The Au 4f core level of Ag6 Au12 Sb1 (No. 148) (reference: gold, in space group 225) was studied in r2SCAN meta-GGA, where its BE relative to EF equals 83.78 eV, its core-level shift (CLS) equals -0.22 eV, its initial-state contribution to the core-level shift equals -0.36 eV and its screening contribution to ΔEB equals 0.14 eV.
Within HSE06 hybrid DFT, the Ba 3d5/2 core level of Li2BaMg2Si2 (R-3m) (remark: The crystal has few states at the Fermi level, so the lifted electron may raise that level in the supercell, and the energy with it. In r2SCAN such crystals' lines lay up to 0.8 eV above those with the electron taken out) is found to have a BE relative to EF of 776.19 eV.